DFT results

## CdZnSeTe (Pmm2)
DFT-PBE results
computed band gap: 0.5 eV

## hexagonal NiTe, (0001)-plane biaxial strain: -1%
DFT-PBEsol results
DOS within ~0.2 eV of E$_{F}$: 0.588 states/eV per atom
average Fermi velocity: 4.967 10⁵ m/s
E(ε) − E(0): 2.324 meV per atom
⟨σ$_{∥}$⟩ (tension positive): -2.090 GPa

## Ni$_{3}$Ag$_{3}$Sn$_{2}$ (P4mm), at a pressure of 2 GPa
DFT-r2SCAN results
DOS within ~0.2 eV of E$_{F}$: 0.529 states/eV per atom

## SnF2Br2 (Cmmm), -1.2% biaxial strain in the (010) plane
r2SCAN+D3(BJ) results
E(ε) − E(0): 3.279 meV per atom
⟨σ$_{∥}$⟩ (tension positive): -1.636 GPa

## PbSrHf$_{2}$O$_{6}$ (Fm$\bar{3}$m)
DFT-PBEsol results
volumetric mass density: 8.927 g/cm3
mean NN distance: 2.227 Å
cell length a: 8.225 Å
average distance from the Hf site to its 6 nearest neighbors: 2.056 Å

## ScAlN2 (R-3m), +1% biaxial strain in the (10-10) plane
DFT-PBEsol results
computed direct band gap: 2.517 eV

## ZrSSe (P$\bar{6}$m2)
optB88-vdW results
volume: 24 Å³ per atom

## TeSO$_{6}$ (I4/mmm), at a pressure of 7.5 GPa
DFT-PBEsol results
volume: 11 Å³ per atom